DFT results

With DFT-LDA, we obtain for Ir2SeSF2 in Pm (remark: doubtful: it includes the strain energy of another functional's geometry) an alloy formation enthalpy from the R3m parent compounds IrSF and IrSeF of -0.400 meV per atom.